First-principles data

orthorhombic Gd5Bi3 in #62, 155Gd Mössbauer spectrum | r2SCAN+rVV10 | average isomer shift relative to the SmPd3 source: 0.46 mm/s
GdBO3 in C2/c, 155Gd Mössbauer spectrum | r²SCAN | average isomer shift relative to the SmPd3 source: 0.57 mm/s
Gd2W4O15 in P-1, 155Gd Mössbauer spectrum | r²SCAN | average isomer shift relative to the SmPd3 source: 0.59 mm/s
hexagonal K3GdSi2O7 in #193, 155Gd Mössbauer spectrum | r²SCAN | average isomer shift relative to the SmPd3 source: 0.51 mm/s
cubic Gd4PdCd in #216, 155Gd Mössbauer spectrum | r²SCAN | average isomer shift relative to the SmPd3 source: 0.12 mm/s
Gd2Zr2O7 in P21/c, 155Gd Mössbauer spectrum | r²SCAN | average isomer shift relative to the SmPd3 source: 0.52 mm/s
Gd7RuI12 in R-3, 155Gd Mössbauer spectrum | r2SCAN+rVV10 | average isomer shift relative to the SmPd3 source: 0.52 mm/s
GdCo3P2 in Pmmn, 155Gd Mössbauer spectrum | r²SCAN | average isomer shift relative to the SmPd3 source: 0.49 mm/s
Gd2Mn3Cu9P7 in P-6, 155Gd Mössbauer spectrum | r²SCAN | average isomer shift relative to the SmPd3 source: 0.66 mm/s
monoclinic Gd5O4(SeO3)2Br3 in #12, 155Gd Mössbauer spectrum | r²SCAN | average isomer shift relative to the SmPd3 source: 0.55 mm/s
orthorhombic Gd3Ru2Ge3 in #63, 155Gd Mössbauer spectrum | r²SCAN | average isomer shift relative to the SmPd3 source: 0.40 mm/s
Gd3YO6 in Cmc21, 155Gd Mössbauer spectrum | r²SCAN | average isomer shift relative to the SmPd3 source: 0.52 mm/s
Gd5Ir2 in C2/c, 155Gd Mössbauer spectrum | r²SCAN | average isomer shift relative to the SmPd3 source: 0.06 mm/s
monoclinic Gd3VO5(OH)3 in #11, 155Gd Mössbauer spectrum | r²SCAN | average isomer shift relative to the SmPd3 source: 0.53 mm/s
orthorhombic Gd2Pt in #62, 155Gd Mössbauer spectrum | r²SCAN | average isomer shift relative to the SmPd3 source: 0.08 mm/s
orthorhombic Gd3LuV4O16 in #21, 155Gd Mössbauer spectrum | r²SCAN | average isomer shift relative to the SmPd3 source: 0.59 mm/s